Calculated properties

PBEsol predicts that KC2N2Br in C2/m has an arithmetic mean of the Voigt and Reuss shear moduli of 3.16 GPa, an aggregate Young's modulus Y (VRH) of 8.60 GPa, a Poisson's ratio (Voigt–Reuss–Hill average) of 0.363, a polycrystalline P-wave velocity of 2.734 km/s, a polycrystalline shear wave velocity of 1.269 km/s and an elastic Debye temperature θ_D of 147.2 K.
SevenNet-0 (machine-learned potential) gives MgY2GeO6 in R-3 an arithmetic mean of the Voigt and Reuss shear moduli of 63.92 GPa, an aggregate Young's modulus Y (VRH) of 165.4 GPa, an elastic constant C11 of 262.6 GPa, an elastic constant C12 of 118.2 GPa, an elastic constant C13 of 57.98 GPa and an elastic constant C33 of 224.3 GPa.
MACE-MPA-0 (machine-learned potential) predicts that Cu2HgSnSeS3 in Cm has an arithmetic mean of the Voigt and Reuss shear moduli of 19.36 GPa, an aggregate Young's modulus Y (VRH) of 52.08 GPa, a highest Γ-point phonon frequency of the simulation cell of 300.3 1/cm, a ΔH_mix relative to Cu2HgSnSe4 (I-42m) and Cu2HgSnS4 (I-42m) of 0.550 meV/atom, a Poisson's ratio (Voigt–Reuss–Hill average) of 0.345 and a polycrystalline P-wave velocity of 3.805 km/s.
PET-OMAD-S (machine-learned potential) gives CsMgKTe2 in C2/m an arithmetic mean of the Voigt and Reuss shear moduli of 5.67 GPa, an aggregate Young's modulus Y (VRH) of 14.76 GPa, a highest Γ-point phonon frequency of the simulation cell of 253.0 1/cm, a Poisson's ratio (Voigt–Reuss–Hill average) of 0.302, a polycrystalline P-wave velocity of 2.386 km/s and a polycrystalline shear wave velocity of 1.272 km/s.
PET-OMat-S (machine-learned potential) gives Zr6Al2P in P-62m an arithmetic mean of the Voigt and Reuss shear moduli of 51.68 GPa, an aggregate Young's modulus Y (VRH) of 133.9 GPa, an elastic constant C11 of 177.1 GPa, an elastic constant C12 of 65.40 GPa, an elastic constant C13 of 88.39 GPa and an elastic constant C33 of 145.8 GPa.
optB88-vdW gives ZnGeSbP in I212121 an arithmetic mean of the Voigt and Reuss shear moduli of 31.12 GPa, an aggregate Young's modulus Y (VRH) of 78.34 GPa, a highest Γ-point phonon frequency of the simulation cell of 304.1 1/cm, a Poisson's ratio (Voigt–Reuss–Hill average) of 0.259, a polycrystalline P-wave velocity of 4.473 km/s and a polycrystalline shear wave velocity of 2.552 km/s.
PBEsol predicts that GdY3Sc4O12 in Pm has an arithmetic mean of the Voigt and Reuss shear moduli of 85.82 GPa, an aggregate Young's modulus Y (VRH) of 221.5 GPa, a highest Γ-point phonon frequency of the simulation cell of 657.1 1/cm, a highest spin magnetic moment among all atomic sites of 6.847 Bohr magnetons, a ΔH_mix relative to GdScO3 (Pnma) and YScO3 (Pnma) of 0.335 meV/atom and a Poisson's ratio (Voigt–Reuss–Hill average) of 0.290.
HSE06 gives SnGe2SiSe4S4 in P2 an arithmetic mean of the Voigt and Reuss shear moduli of 13.18 GPa, an aggregate Young's modulus Y (VRH) of 32.15 GPa, a ΔH_mix relative to SnGe2SiSe8 (P2) and SnGe2SiS8 (P2) of 5.221 meV/atom, a Poisson's ratio (Voigt–Reuss–Hill average) of 0.220, a polycrystalline P-wave velocity of 3.140 km/s and a polycrystalline shear wave velocity of 1.882 km/s.
SOGGA gives K2AgSb in Cmcm an arithmetic mean of the Voigt and Reuss shear moduli of 10.21 GPa, an aggregate Young's modulus Y (VRH) of 26.15 GPa, a Poisson's ratio (Voigt–Reuss–Hill average) of 0.280, a polycrystalline P-wave velocity of 2.933 km/s, a polycrystalline shear wave velocity of 1.620 km/s and an elastic Debye temperature θ_D of 167.8 K.
MACE-MPA-0 (machine-learned potential) predicts that Pb2CdS2Se in P1 has an arithmetic mean of the Voigt and Reuss shear moduli of 13.02 GPa, an aggregate Young's modulus Y (VRH) of 32.84 GPa, a Poisson's ratio (Voigt–Reuss–Hill average) of 0.261, a polycrystalline P-wave velocity of 2.457 km/s, a polycrystalline shear wave velocity of 1.397 km/s and an elastic Debye temperature θ_D of 152.6 K.
SevenNet-l3i5+D3(BJ) (machine-learned potential) predicts that In2Se2S3 in C2/m has an arithmetic mean of the Voigt and Reuss shear moduli of 8.72 GPa, an aggregate Young's modulus Y (VRH) of 23.15 GPa, a highest Γ-point phonon frequency of the simulation cell of 297.3 1/cm and a Poisson's ratio (Voigt–Reuss–Hill average) of 0.327.
PET-OMAD-S (machine-learned potential) gives HfTi5CuTe2 in Amm2 an arithmetic mean of the Voigt and Reuss shear moduli of 58.61 GPa, an aggregate Young's modulus Y (VRH) of 151.3 GPa, a highest Γ-point phonon frequency of the simulation cell of 282.5 1/cm, a ΔH_mix relative to Hf6CuTe2 (P-62m) and Ti6CuTe2 (P-62m) of 24.54 meV/atom, a Poisson's ratio (Voigt–Reuss–Hill average) of 0.290 and a polycrystalline P-wave velocity of 5.085 km/s.